Computed values

| formula | space group | case | functional | remark | calculated E_g [eV] | experiment |
|---|---|---|---|---|---|---|
| CrTl2NaCl6 | P-3m1 | - | HSE12s | - | 4.19 | - |
| NaLiTe | Pnma | (010) surface, 9.1 Å film | hybrid DFT (HSE06) | - | 2.84 | - |
| Zn2PdTa | P4/mmm | (110) surface plane, 8.1 Å thick film | HSE12 | - | 0.00 | - |
| Ni5Pd | P-62m | - | hybrid DFT (HSE06) | - | 0.00 | - |
| hexagonal diamond (C) | - | - | GFN1-xTB (tight binding) | - | 5.72 | C (phase not stated): band gap 5.47 eV (indirect) |
| NbPt8 | I4/mmm | (001) surface, 7.8 Å film | r2SCAN+SOC | - | 0.00 | - |
| Au3RhHf2 | P4mm | (110) surface plane, 7.4 Å thick film | hybrid DFT (HSE06) | - | 0.00 | - |
| CaMn2Sb2 | P-3m1 | (11-20) surface, 8.3 Å film | DFT (PBEsol) | not the ground state | 0.00 | - |
| BiAgCsCl6 | C2 | - | hybrid DFT (HSE06) | - | 0.00 | - |
| In3PdSc4 | - | (110)-oriented film, ca. 9 Å thick, in the ordered crystal's own setting, outermost In sites occupied by Ga | HSE12s | - | 0.00 | - |
| Mn4FePt3 | Pmmm | - | vdW-DF2 | - | 0.00 | - |
| PdPt2Ti2 | P4/mbm | (100) surface plane, 14.6 Å thick film | hybrid DFT (HSE06) | - | 0.00 | - |